First-principles data

Zn4ZrSb2As2 (P4/mmm), +3% biaxial strain parallel to (001), zero out-of-plane strain by r2SCAN meta-GGA -> average DOS within approximately ±0.2 eV of the Fermi level 0.264 states/eV per atom, average of the two in-plane principal stresses (tension taken as positive) 3.560 GPa
Zn2PCl (P-4m2), at the lattice parameters of Ni2PCl by DFT (PBE) -> average DOS within approximately ±0.2 eV of the Fermi level 0.332 states/eV per atom
RhCuAl3 (P-3m1) by r2SCAN meta-GGA -> average DOS within approximately ±0.2 eV of the Fermi level 0.239 states/eV per atom
WAg (Cmmm) by r2SCAN meta-GGA -> average DOS within approximately ±0.2 eV of the Fermi level 0.662 states/eV per atom, avg. Fermi velocity vF 5.982 10⁵ m/s
InVS2Se2 (Cm) by DFT-LDA -> average DOS within approximately ±0.2 eV of the Fermi level 0.322 states/eV per atom, DOS spin polarization near EF 57.52 %, largest on-site spin moment 2.022 μ_B
SrAuMnAs2 (I-4m2) by DFT (PBEsol) -> average DOS within approximately ±0.2 eV of the Fermi level 0.273 states/eV per atom, DOS spin polarization near EF 48.13 %, largest on-site spin moment 3.673 μ_B
YFeCu (Imma), (001) in-plane biaxial strain of +1% by DFT (PBE) -> average DOS within approximately ±0.2 eV of the Fermi level 1.222 states/eV per atom, DOS spin polarization near EF -52.00 %, largest on-site spin moment 1.838 μ_B, total energy per atom referenced to zero strain 1.326 meV/atom, average of the two in-plane principal stresses (tension taken as positive) 1.075 GPa
BaNaP6 (Cm), +2.25% shear strain between [001] and [010] by r2SCAN meta-GGA -> average DOS within approximately ±0.2 eV of the Fermi level 0.181 states/eV per atom, total energy per atom referenced to zero strain 0.430 meV/atom, shear stress component 0.253 GPa
Zr4C3N (R-3m), (10-10) in-plane biaxial strain of -1.6% by DFT (PBE) -> average DOS within approximately ±0.2 eV of the Fermi level 0.160 states/eV per atom, total energy per atom referenced to zero strain 11.03 meV/atom, average of the two in-plane principal stresses (tension taken as positive) -8.632 GPa
La2RuAlO6 (P4/mmm), at a pressure of 7.5 GPa by DFT (PBE) -> average DOS within approximately ±0.2 eV of the Fermi level 0.347 states/eV per atom
NiAl5 (C2/m), -4.5% axial strain in the [100] direction by r2SCAN meta-GGA -> average DOS within approximately ±0.2 eV of the Fermi level 0.321 states/eV per atom, total energy per atom referenced to zero strain 12.01 meV/atom, uniaxial tensile stress (negative in compression) -6.451 GPa
ScP (Fm-3m), on the lattice of PrP by WC -> average DOS within approximately ±0.2 eV of the Fermi level 0.119 states/eV per atom
LiPdGa2 (Fm-3m), at a pressure of 10 GPa by r2SCAN meta-GGA -> average DOS within approximately ±0.2 eV of the Fermi level 0.214 states/eV per atom, avg. Fermi velocity vF 10.98 10⁵ m/s
Ag3Co (Imm2) by DFT-LDA -> average DOS within approximately ±0.2 eV of the Fermi level 1.011 states/eV per atom, avg. Fermi velocity vF 2.684 10⁵ m/s, DOS spin polarization near EF -66.76 %, largest on-site spin moment 1.591 μ_B
TaVW2 (Pmmm) by WC -> average DOS within approximately ±0.2 eV of the Fermi level 0.894 states/eV per atom, avg. Fermi velocity vF 5.021 10⁵ m/s
IrAl2 (P4/mmm), +1.5% uniaxial strain along [110], other dimensions held by RPBE -> average DOS within approximately ±0.2 eV of the Fermi level 0.318 states/eV per atom, avg. Fermi velocity vF 8.498 10⁵ m/s, total energy per atom referenced to zero strain 2.314 meV/atom, uniaxial tensile stress (negative in compression) 2.697 GPa
rutile-type tungsten dioxide by DFT-LDA -> average DOS within approximately ±0.2 eV of the Fermi level 0.246 states/eV per atom
ordered Zr0.5Ti0.5Si2 (F222), +3% axial strain in the [001] direction by PBE+SOC -> average DOS within approximately ±0.2 eV of the Fermi level 0.369 states/eV per atom
NbSi3C2Ge2 (Amm2) by GFN1-xTB (tight binding) (remark: doubtful: it relaxed to a cell whose proportions differ from the given one's by over 8%) -> average DOS within approximately ±0.2 eV of the Fermi level 1.010 states/eV per atom
NbReS2Se2 (P-6m2), +2% axial strain in the [1-100] direction by LDA+SOC -> average DOS within approximately ±0.2 eV of the Fermi level 0.739 states/eV per atom
MnTaO2S2 (Pm), at a pressure of 8 GPa by DFT (PBEsol) -> average DOS within approximately ±0.2 eV of the Fermi level 0.467 states/eV per atom, DOS spin polarization near EF -4.52 %, largest on-site spin moment 2.833 μ_B
RuCoSi4 (R-3m), at 2 GPa by DFT (PBEsol) -> average DOS within approximately ±0.2 eV of the Fermi level 0.354 states/eV per atom
V4CN3 (P3m1), at a pressure of 3 GPa by DFT (PBE) -> average DOS within approximately ±0.2 eV of the Fermi level 0.733 states/eV per atom
rock salt tantalum mononitride by DFT-LDA (remark: doubtful) -> average DOS within approximately ±0.2 eV of the Fermi level 0.371 states/eV per atom
Nb2CSi (Pmmn), at 6 GPa by DFT (PBE) -> average DOS within approximately ±0.2 eV of the Fermi level 0.580 states/eV per atom
TiNbAl6 (Cmmm), -1.5% uniaxial strain along [100], other dimensions held by LDA (VWN) -> average DOS within approximately ±0.2 eV of the Fermi level 0.314 states/eV per atom
ordered Ta0.5Nb0.5MoP2 (Amm2) by rSCAN -> average DOS within approximately ±0.2 eV of the Fermi level 0.459 states/eV per atom
Ni2AgCu (Fm-3m) by DFT (PBE) (remark: doubtful) -> average DOS within approximately ±0.2 eV of the Fermi level 1.299 states/eV per atom, DOS spin polarization near EF -56.99 %
TiPtZn2 (Fm-3m) by DFT (PBEsol) (remark: doubtful) -> average DOS within approximately ±0.2 eV of the Fermi level 0.618 states/eV per atom
CdMnTe2 (P-3m1) by DFT (PBEsol) -> average DOS within approximately ±0.2 eV of the Fermi level 0.566 states/eV per atom, avg. Fermi velocity vF 3.820 10⁵ m/s, DOS spin polarization near EF -10.76 %, largest on-site spin moment 3.938 μ_B
B1 indium(III) nitride by rev-vdW-DF2 -> average DOS within approximately ±0.2 eV of the Fermi level 0.015 states/eV per atom, Voigt–Reuss–Hill shear modulus 98.81 GPa, polycrystalline Young's modulus (Hill) 247.6 GPa, energy relative to wurtzite 168.0 meV/atom, Voigt-Reuss-Hill Poisson ratio ν_VRH 0.253, longitudinal sound speed in the polycrystalline material 5.985 km/s
ordered W0.5Mo0.5N (P-3m1), +3% biaxial strain parallel to (0001), zero out-of-plane strain by DFT (PBE) -> average DOS within approximately ±0.2 eV of the Fermi level 0.477 states/eV per atom, avg. Fermi velocity vF 6.717 10⁵ m/s, average of the two in-plane principal stresses (tension taken as positive) 20.65 GPa